In6Bi2SbTe2Se (Cm) | GGA-PBEsol (remark: doubtful: the cell and its end members may not have kept one structure) | excess enthalpy over a mechanical mixture of C2/m In6Sb3Te2Se and C2/m In6Bi3Te2Se -0.555 meV/atom